[DFT (PBE)] MgZn5S6 in Cm, #8, at 4 GPa: lattice parameter along the a axis = 14.11 angstrom, b = 3.806 angstrom, c = 9.082 angstrom, D_calc = 3.841 g/cm^3, average nearest-neighbour interatomic distance = 2.322 angstrom, minimum first-shell distance around Mg = 2.380 angstrom
[DFT (PBEsol)] NiAs-type CrTe, under biaxial strain of +1.2% in the (11-20) plane: lattice parameter along the a axis = 4.061 angstrom, c = 5.999 angstrom, D_calc = 7.034 g/cm^3, average nearest-neighbour interatomic distance = 2.768 angstrom, minimum first-shell distance around Cr = 2.768 angstrom, distance from chromium to the furthest atom in its first coordination sphere = 3.000 angstrom [observed: unstrained CrTe (B8_1, P63/mmc): a = 4.005, c = 6.242 Å]
[DFT (PBE)] ordered Ta0.5Nb0.5N in C2/m, #12: lattice parameter along the a axis = 10.37 angstrom, b = 3.119 angstrom, c = 5.453 angstrom, D_calc = 11.51 g/cm^3, average nearest-neighbour interatomic distance = 2.152 angstrom, cell angle beta (conventional cell) = 98.91 °
[DFT (r2SCAN)] InSc3N4 in Pmm2: lattice parameter along the a axis = 3.727 angstrom, b = 4.552 angstrom, c = 6.468 angstrom, D_calc = 4.626 g/cm^3, average nearest-neighbour interatomic distance = 2.139 angstrom, minimum first-shell distance around Sc = 2.097 angstrom
[DFT (PBE)] Sr2HfRuO6 in P4/mmm, #123: lattice parameter along the a axis = 4.042 angstrom, c = 8.134 angstrom, D_calc = 6.883 g/cm^3, average nearest-neighbour interatomic distance = 2.174 angstrom, minimum first-shell distance around Sr = 2.821 angstrom, distance from strontium to the furthest atom in its first coordination sphere = 2.913 angstrom
[DFT (r2SCAN)] SnGe3 in R3m, -1.5% uniaxial strain along [11-20]: lattice parameter along the a axis = 4.177 angstrom, c = 20.54 angstrom, D_calc = 5.455 g/cm^3, average nearest-neighbour interatomic distance = 2.503 angstrom, minimum first-shell distance around Ge = 2.454 angstrom, distance from germanium to the furthest atom in its first coordination sphere = 2.652 angstrom
[DFT (PBEsol)] RuCoNi2 in P-6m2: lattice parameter along the a axis = 2.547 angstrom, c = 8.067 angstrom, D_calc = 10.16 g/cm^3, average nearest-neighbour interatomic distance = 2.472 angstrom
[DFT (PBEsol)] TiNbAlC in P-6m2, #187: lattice parameter along the a axis = 3.050 angstrom, c = 13.80 angstrom, D_calc = 5.372 g/cm^3, average nearest-neighbour interatomic distance = 2.302 angstrom, minimum first-shell distance around Nb = 2.175 angstrom, distance from niobium to the furthest atom in its first coordination sphere = 2.175 angstrom
[PBE+D3(BJ)] WSTe in Cm, #8, uniaxial strain ∥ [100]: -1.6%: lattice parameter along the a axis = 13.35 angstrom, b = 3.339 angstrom, c = 10.24 angstrom, D_calc = 8.978 g/cm^3, average nearest-neighbour interatomic distance = 2.501 angstrom, minimum first-shell distance around S = 2.390 angstrom
[DFT (PBEsol)] ordered Ga0.5Al0.5P in Pmn2_1, #31, under biaxial strain of -1.5% in the (001) plane: lattice parameter along the a axis = 3.800 angstrom, b = 7.599 angstrom, c = 5.530 angstrom, D_calc = 3.300 g/cm^3, average nearest-neighbour interatomic distance = 2.347 angstrom, minimum first-shell distance around Al = 2.352 angstrom
[DFT (PBE)] Fe2Co3Pt3 in P-4m2, #115, under biaxial strain of -1.6% in the (001) plane: lattice parameter along the a axis = 3.683 angstrom, c = 7.627 angstrom, D_calc = 14.03 g/cm^3, average nearest-neighbour interatomic distance = 2.598 angstrom, minimum first-shell distance around Fe = 2.594 angstrom, distance from iron to the furthest atom in its first coordination sphere = 2.709 angstrom
[DFT (PBEsol)] fcc Mg: lattice parameter along the a axis = 4.491 angstrom, D_calc = 1.782 g/cm^3, average nearest-neighbour interatomic distance = 3.175 angstrom [observed: Mg (P63/mmc): density 1.738 g/cm³ (at STP)]
[DFT (PBE)] ordered Cd0.5Zn0.5Se in P-4m2, #115: lattice parameter along the a axis = 4.200 angstrom, c = 6.022 angstrom, D_calc = 5.247 g/cm^3, average nearest-neighbour interatomic distance = 2.546 angstrom
[DFT (PBE)] HCdOCl in P6_3mc, #186, uniaxial strain ∥ [11-20]: +1.2%: lattice parameter along the a axis = 3.728 angstrom, c = 10.64 angstrom, D_calc = 4.239 g/cm^3, average nearest-neighbour interatomic distance = 1.746 angstrom, minimum first-shell distance around Cl = 2.717 angstrom, distance from chlorine to the furthest atom in its first coordination sphere = 2.834 angstrom [observed: unstrained HCdOCl (CdI2 type, P63mc): a = 3.66, c = 10.27 Å]
[rev-vdW-DF2] CrNbS2Se2 in P2/m: lattice parameter along the a axis = 5.791 angstrom, b = 3.399 angstrom, c = 5.958 angstrom, D_calc = 5.198 g/cm^3, average nearest-neighbour interatomic distance = 2.430 angstrom, cell angle beta (conventional cell) = 91.05 °
[DFT (PBE)] Ta2O5 in Cm, #8, uniaxial strain ∥ [001]: +1.5%: lattice parameter along the a axis = 12.76 angstrom, b = 7.059 angstrom, c = 7.317 angstrom, D_calc = 7.900 g/cm^3, average nearest-neighbour interatomic distance = 1.953 angstrom, minimum first-shell distance around Ta = 1.872 angstrom [observed: unstrained Ta2O5 (rhombic): density 8.2 g/cm³]
[DFT (PBE)] Co2PdNi4 in R-3m, #166, under biaxial strain of -1.2% in the (0001) plane: lattice parameter along the a axis = 2.524 angstrom, c = 43.66 angstrom, D_calc = 9.497 g/cm^3, average nearest-neighbour interatomic distance = 2.479 angstrom, minimum first-shell distance around Co = 2.463 angstrom, distance from cobalt to the furthest atom in its first coordination sphere = 2.680 angstrom
[DFT (PBEsol)] CaF2-type PtAl2: lattice parameter along the a axis = 5.896 angstrom, D_calc = 8.069 g/cm^3, average nearest-neighbour interatomic distance = 2.553 angstrom [observed: a = 5.92 Å (cF12), density 7.963 g/cm³ (X-ray)]
[DFT (PBE)] PtNi3Ge2Si2 in Pm, at 1.5 GPa: lattice parameter along the a axis = 5.375 angstrom, b = 3.484 angstrom, c = 5.838 angstrom, D_calc = 8.697 g/cm^3, average nearest-neighbour interatomic distance = 2.348 angstrom, minimum first-shell distance around Pt = 2.369 angstrom
[DFT (PBEsol)] C in Fd-3m: lattice parameter along the a axis = 3.555 angstrom, D_calc = 3.552 g/cm^3, average nearest-neighbour interatomic distance = 1.539 angstrom [observed: a = 3.57 Å (cubic, 298 K), density 3.51 g/cm³ (cubic)]
[DFT (PBEsol)] BaSrPdO3 in Imm2, at 3 GPa: lattice parameter along the a axis = 3.648 angstrom, b = 3.990 angstrom, c = 12.90 angstrom, D_calc = 6.711 g/cm^3, average nearest-neighbour interatomic distance = 2.189 angstrom, minimum first-shell distance around Ba = 2.564 angstrom
[DFT (PBEsol)] Ta3NbO10 in Cm, -0.75% biaxial strain in the (100) plane: lattice parameter along the a axis = 7.700 angstrom, b = 7.666 angstrom, c = 6.736 angstrom, D_calc = 6.885 g/cm^3, average nearest-neighbour interatomic distance = 1.920 angstrom, minimum first-shell distance around Nb = 1.873 angstrom
[DFT (PBE)] ZnO in F-43m, #216: lattice parameter along the a axis = 4.613 angstrom, D_calc = 5.508 g/cm^3, average nearest-neighbour interatomic distance = 1.997 angstrom [observed: a = 4.47 Å (zinc-blende); ZnO (hexagonal, P63mc): density 5606 kg/m³ (293 K)]
[DFT (PBE)] C15 HfW2 in Fd-3m, #227: lattice parameter along the a axis = 7.619 angstrom, D_calc = 16.41 g/cm^3, average nearest-neighbour interatomic distance = 2.849 angstrom [observed: a = 7.594 Å (MgCu2 type), density 17.03 g/cm³ (Cu2Mg type)]